Computed values

According to PBEsol, the (100) surface of AgTlI2 in I4/mcm (8.2 Å film) has an electron affinity of 4.29 eV.

According to MACE-MPA-0 (machine-learned potential), TiCrC in R3m, #160 has a bulk modulus of 161 GPa.

According to PET-MAD-S 1.6 (machine-learned potential), a neutral vacant Zn site (site 1 of 3) in ZrPt6Zn5 in C2/m, #12 (relative to the pure elements, supercell of 36 atoms) has a defect formation energy of 1.41 eV.

At the HSE06 level, Sr2Ir2GaSi in P4mm, #99 shows a density of states within about 0.4 eV of the Fermi level of 0.403 states/eV per atom.

At the r2SCAN level, a neutral vacant Br site (5-fold site) in Na2HgBr4 in Cmmm, #65 (relative to the pure elements, supercell of 28 atoms) shows a defect formation energy of 2.78 eV.

At the r²SCAN+SOC level, the (010) surface of Ti3AuAl2 in Cmmm (11.7 Å film) shows a surface energy of 1.93 J/m2.

According to r2SCAN, Fe substituting for Pd (next to 4 Pd, 3 Zn and 4 Zr) in Zr2Pd4ZnAl in P-3m1, #164 (1-in-16 replacement) has a density of states within about 0.4 eV of the Fermi level of 0.550 states/eV per atom.

According to HISS, K2PdF6 in P-3m1 has a calculated widest gap near the Fermi level of 5.465 eV and a calculated gap between filled and empty levels of 5.465 eV.

At the SevenNet-0 (machine-learned potential) level, Cd substituting for Ga in Y2Ir3GaSi4 in P-4m2, #115 (1-in-4 replacement) shows a substitution energy of 0.86 eV.

According to HSE06, a neutral vacant Rh site (8-fold site) in Y3ZrRh4 in P4/mmm, #123 (32-atom simulation cell) has a density of states within about 0.4 eV of the Fermi level of 0.459 states/eV per atom.

According to r2SCAN, TiCoSn(100) in Pnma, #62 (12.4 Å thick) has a work function of 4.14 eV.

According to r²SCAN+SOC, La6PtSe5(010) in C2/m, #12 (6.4 Å thick) (remark: doubtful: it includes the strain energy of another functional's geometry) has a surface energy of 0.85 J/m2.

According to r2SCAN, YZrAs(100) in I4/mmm, #139 (4.0 Å thick) has a calculated band gap of 0.00 eV.

According to optB88-vdW, Y substituting for Sr in layered perovskite Sr2RuO4 in I4/mmm, #139 (1-in-10 replacement) has a density of states within about 0.4 eV of the Fermi level of 0.468 states/eV per atom.

At the SCAN+rVV10 level, ScNi2Pt2Au in Imm2 shows a density of states within about 0.4 eV of the Fermi level of 0.719 states/eV per atom.

According to PBEsol, In substituting for Sc (5-fold site) in Sc2Te in I4/mmm, #139 (1-in-20 replacement) has a density of states within about 0.4 eV of the Fermi level of 0.966 states/eV per atom.